Calculated properties

formula, system, theory, remark, result
H_i close to the Ge(111)–GeO2 boundary, "d = 1.5 Å from interface 1 into a-GeO2, bonding: 1 O (q = +1), 1 O (q = -1)", DFT-HSE06, "one site in one model; the H stays a proton, with its electrons on the stack's own atoms", "net spin magnetic moment in charge state -1 0.00 μ_B; H–O bond length, the shortest bond of the H atom, in charge state -1 0.975 Å; IAO atomic charge of H for the defect in charge state -1 0.37 e"
"Si_C near the interface of SiO2 on polar 4H-SiC faces, structure model 3", "3.0 Å into 4H-SiC from interface 2 (C face, (000-1), 4H-SiC/SiO2), site bonded to 4 Si", DFT-HSE06, one site in one model, "net spin magnetic moment in charge state +1 1 μ_B; Si–C bond length, the shortest bond of the Si atom, in charge state +1 1.875 Å; IAO atomic charge of Si for the defect in charge state +1 0.21 e; maximum Hirshfeld spin moment on a single atom (Si), charge state +1 0.27 μ_B"
interstitial H near the interface of orthorhombic HfO2(100) on amorphous SiO2, "4.0 Å into the orthorhombic HfO2 from interface 2, bonded to 1 O at charge +1, bonded to 3 Hf at charge -2", DFT-HSE06, one site in one model, "net spin magnetic moment in charge state -1 0.00 μ_B; H–Hf bond length, the shortest bond of the H atom, in charge state -1 1.937 Å; IAO atomic charge of H for the defect in charge state -1 -0.23 e"
"one N atom on free-standing monolayer 1H-WS2 with two S vacancies, one in each face and as close as they can be", where it comes down on the surface, RPBE-D3(0) on r2SCAN+rVV10 geometries, -, total magnetic moment μ_tot (spin contribution) 1 μ_B
near-interfacial As vacancy in the Al2O3/InAs(001) heterostructure (In-terminated substrate), "8.2 Å into the InAs from interface 2, the lower cation-terminated (001) face of InAs against Al2O3, at a site bonded to 4 In", DFT-HSE06, one site in one model, net spin magnetic moment in charge state -1 0.00 μ_B; shortest In-In distance across the vacancy in charge state -1 3.07 Å
near-interface H_i at the GaN(1-100)/SiO2 interface, "3.5 Å from interface 2 in a-SiO2, bonded to 1 O for q = +1 and to 1 Si for q = -1", DFT-HSE06, one site in one model, "net spin magnetic moment in charge state 0 1 μ_B; IAO atomic charge of H for the defect in charge state 0 0.02 e; maximum Hirshfeld spin moment on a single atom (H), charge state 0 0.80 μ_B"
interstitial H in the near-interface region of the Al2O3/As-terminated GaAs(001) system, "defect 1.0 Å deep in GaAs from its bottom As-terminated (001) face (interface 2, with Al2O3), +1 state bonded to 1 As, -1 state to 1 As", DFT-HSE06, one site in one model, "net spin magnetic moment in charge state -1 0.00 μ_B; H–As bond length, the shortest bond of the H atom, in charge state -1 1.547 Å; IAO atomic charge of H for the defect in charge state -1 -0.01 e"
Se-substitutional In in freestanding ML 1T-PtSe2, -, DFT-HSE06, "such sites, shapes and spins missed their lab check", "net spin magnetic moment (q = -1) 0.0 μ_B; shortest In–Pt bond length, charge state -1 2.58 Å; In Bader charge, charge state -1 0.91 e; net spin magnetic moment (q = -2) 1 μ_B; shortest In–Pt bond length, charge state -2 2.67 Å; In Bader charge, charge state -2 0.72 e"
"2H-MoTe2 (monolayer, free-standing), defect: NH2_Te", -, DFT-HSE06, "may be a broken-symmetry spin state; such sites, shapes and spins missed their lab check", net spin magnetic moment (q = -1) 2 μ_B
V_Si near the interface of HfO2-capped SiO2 on Si(001), "on the Si side, 3.0 Å from interface 1 (SiO2 on the top (001) face of Si), site with 4 Si nearest neighbors", DFT-HSE06, one site in one model, "net spin magnetic moment in charge state -1 1 μ_B; shortest Si-Si distance across the vacancy in charge state -1 2.67 Å; maximum Hirshfeld spin moment on a single atom (Si), charge state -1 0.45 μ_B"
"Ge dangling bond backed by Si_2Ge, with added Cl, in the interface region of SiO2 on a strain-relaxed Si0.5Ge0.5(001) substrate", distance from interface 1 into the Si0.5Ge0.5: 0.9 Å, DFT-HSE06, one site in one model, "net spin magnetic moment in charge state 0 0.00 μ_B; Cl–Ge bond length, the shortest bond of the Cl atom, in charge state 0 2.175 Å; IAO atomic charge of Cl for the defect in charge state 0 -0.27 e"
N-decorated V_O near the interface between Al2O3 and In0.5Ga0.5As(110), "on the amorphous Al2O3 side, 0.3 Å from interface 1 between Al2O3 and the top (110) face of In0.5Ga0.5As", DFT-HSE06, one site in one model, "net spin magnetic moment in charge state +1 0.00 μ_B; N–Al bond length, the shortest bond of the N atom, in charge state +1 1.771 Å; IAO atomic charge of N for the defect in charge state +1 -1.06 e"
O vacancy with added NH near the interface of amorphous HfO2 on amorphous In2O3, "in the amorphous In2O3, 1.3 Å away from interface 1", DFT-HSE06, one site in one model; the passivant doesn't stay bonded at the defect; the defect moves or rebonds away from this site; its depth differs with its charge, net spin magnetic moment in charge state +6 0.00 μ_B
near-interface C_O plus H in an a-HfO2/a-In3GaZn2O8 stack, "in the amorphous In3GaZn2O8, 0.5 Å away from interface 1", DFT-HSE06, one site in one model; the passivant doesn't stay bonded at the defect, net spin magnetic moment in charge state +3 0.00 μ_B
N vacancy near the interface of a SiO2 layer on the polar faces of Al0.25Ga0.75N, "3.2-Å depth in Al0.25Ga0.75N relative to interface 2, (000-1) (N-polar) Al0.25Ga0.75N face adjoining SiO2, bonded to 2 Al plus 2 Ga atoms", DFT-HSE06, one site in one model, net spin magnetic moment in charge state +3 0.00 μ_B; minimum Al-Ga distance across the vacancy (q = +3) 3.70 Å
one H atom on free-standing graphene with a divacancy whose 4 rim atoms are replaced by O, where it lands, RPBE-D3(0) on r2SCAN+rVV10 geometries, -, total magnetic moment μ_tot (spin contribution) 0.00 μ_B
an O vacancy with added F near the interface of Si4O5N2 on Si(001), 0.6 Å into the amorphous Si4O5N2 from interface 1, DFT-HSE06, one site in one model, "net spin magnetic moment in charge state 0 1 μ_B; F–Si bond length, the shortest bond of the F atom, in charge state 0 1.580 Å; IAO atomic charge of F for the defect in charge state 0 -0.54 e; maximum Hirshfeld spin moment on a single atom (Si), charge state 0 0.46 μ_B"
O_i close to the Ge(001)–HfO2 boundary, "1.1 Å into the Ge from interface 1, the upper (001) face of Ge against HfO2, bonded to 2 Ge at charge +2, bonded to 1 Ge + 1 Hf at charge -2", DFT-HSE06, one site in one model; its rebonding leaves an atom further out short of a bond; its depth differs with its charge, "net spin magnetic moment in charge state -2 0.00 μ_B; O–Ge bond length, the shortest bond of the O atom, in charge state -2 1.743 Å; IAO atomic charge of O for the defect in charge state -2 -0.84 e"
interstitial Ti in amorphous Si2N2O, "defect charge +1, ensemble average over cells", DFT-r2SCAN, a learned potential made the glass; the guest binds to a flaw of the glass in some cells, M_tot at the migration IS 1 μ_B; distance from Ti to its nearest atom at the start of migration 1.82 Å; network deformation energy of the glass in the initial configuration of the diffusion hop 6.19 eV
"near-interface Ga vacancy, Al2SiO5 on (0001) GaN", "0.8-Å depth in GaN relative to interface 1, (0001) (Ga-polar) GaN face adjoining Al2SiO5, bonded to 3 N plus 1 O atoms", DFT-HSE06, one site in one model; the defect moves or rebonds away from this site, "net spin magnetic moment in charge state +2 1 μ_B; shortest N-N distance across the vacancy in charge state +2 1.17 Å; maximum Hirshfeld spin moment on a single atom (N), charge state +2 0.57 μ_B"
substitutional In on an Si site near the amorphous SiO2/amorphous InGaZnO4 interface, "z = 5.8 Å into a-SiO2 (z = 0 at interface 2), bonding neighbors: 4 O", DFT-HSE06, one site in one model, "net spin magnetic moment in charge state +2 1 μ_B; In–O bond length, the shortest bond of the In atom, in charge state +2 1.937 Å; IAO atomic charge of In for the defect in charge state +2 1.42 e; maximum Hirshfeld spin moment on a single atom (O), charge state +2 0.55 μ_B"
substitutional Si on an Hf site near the amorphous HfO2/amorphous InGaZn4O7 interface, "z = 5.4 Å into a-HfO2 (z = 0 at interface 1), bonding neighbors: 7 O", DFT-HSE06, one site in one model, "net spin magnetic moment in charge state 0 0.00 μ_B; Si–O bond length, the shortest bond of the Si atom, in charge state 0 1.611 Å; IAO atomic charge of Si for the defect in charge state 0 1.70 e"
V_O near the a-SiO2/β-Ga2O3(010) interface, "0.9 Å from interface 1 on the β-Ga2O3 side, 3-fold Ga-coordinated site", DFT-HSE06, one site in one model, "net spin magnetic moment in charge state +1 1 μ_B; shortest Ga-Ga distance across the vacancy in charge state +1 3.34 Å; maximum Hirshfeld spin moment on a single atom (Ga), charge state +1 0.49 μ_B"
"1T-SnS2 (monolayer, free-standing), defect: Si adatom", -, DFT-HSE06, "the same atoms are lower as another defect; such sites, shapes and spins missed their lab check", "net spin magnetic moment (q = -1) 1 μ_B; shortest Si–S bond length, charge state -1 2.12 Å; Si Bader charge, charge state -1 2.03 e; net spin magnetic moment (q = -2) 0.0 μ_B; shortest Si–S bond length, charge state -2 2.12 Å; Si Bader charge, charge state -2 2.05 e"
an N dangling bond (backed by two Si) with O in place of the N near the interface of Si3N4 on the polar faces of GaN, "2.5 Å into the amorphous Si3N4 from interface 2, the N face, (000-1), of GaN against Si3N4", DFT-HSE06, one site in one model; its depth differs with its charge, "net spin magnetic moment in charge state 0 0.00 μ_B; O–Si bond length, the shortest bond of the O atom, in charge state 0 1.551 Å; IAO atomic charge of O for the defect in charge state 0 -1.01 e"
single O2 molecule on a pristine free-standing InSe monolayer, saddle-point configuration for penetration, rev-vdW-DF2 on r2SCAN+rVV10 geometries, "the gas bonds to the opening on its way, and may stay there; the molecule can also react with the sheet", total magnetic moment μ_tot (spin contribution) 2 μ_B
near-interface C_O plus H in an a-Al2O3/a-In3GaZn2O8 stack, "in the amorphous Al2O3, 0.3 Å away from interface 1", DFT-HSE06, one site in one model, "net spin magnetic moment in charge state +2 1 μ_B; maximum Hirshfeld spin moment on a single atom (C), charge state +2 0.66 μ_B"
P_Cl defect in a free-standing BiOCl monolayer, -, DFT-HSE06, "the same atoms are lower as another defect; such sites, shapes and spins missed their lab check", "net spin magnetic moment (q = -1) 1 μ_B; shortest P–Bi bond length, charge state -1 2.84 Å; P Bader charge, charge state -1 -0.76 e; net spin magnetic moment (q = -2) 0.0 μ_B; shortest P–Bi bond length, charge state -2 2.79 Å; P Bader charge, charge state -2 -1.01 e"
"vacant N site close to the coherent, pseudomorphic Al0.5Ga0.5N/GaN(0001) interface", "Al0.5Ga0.5N side, 1.5 Å from interface 2, adjacent GaN (000-1) with N polarity, 2 Al + 2 Ga bonded site", DFT-HSE06, one site in one model, "net spin magnetic moment in charge state +2 1 μ_B; shortest Ga-Ga distance across the vacancy in charge state +2 3.54 Å; maximum Hirshfeld spin moment on a single atom (Ga), charge state +2 0.17 μ_B"
"near-interface V_O, amorphous HfO2 on 1L WS2", "z = 3.0 Å into a-HfO2 (z = 0 at interface 2), bonding neighbors: 4 Hf", HSE06+D3(BJ), one site in one model, "net spin magnetic moment in charge state +1 1 μ_B; shortest Hf-Hf distance across the vacancy in charge state +1 3.30 Å; maximum Hirshfeld spin moment on a single atom (Hf), charge state +1 0.28 μ_B"
Cl-decorated V_N near the interface between Al2O3 and Al0.25Ga0.75N(0001), "d = 1.5 Å into Al0.25Ga0.75N, interface 1: Ga-polar Al0.25Ga0.75N(0001)/Al2O3", DFT-HSE06, one site in one model, "net spin magnetic moment in charge state 0 0.00 μ_B; Cl–Al bond length, the shortest bond of the Cl atom, in charge state 0 2.308 Å; IAO atomic charge of Cl for the defect in charge state 0 0.04 e"
SiO2 on (001) silicon (model 3), "Si dangling bond (backed by three Si, a centre of the Pb family) with Al in place of the Si near the interface, distance from interface 1 into the Si: 0.9 Å", DFT-HSE06, one site in one model, "net spin magnetic moment in charge state 0 0.00 μ_B; Al–Si bond length, the shortest bond of the Al atom, in charge state 0 2.362 Å; IAO atomic charge of Al for the defect in charge state 0 0.21 e"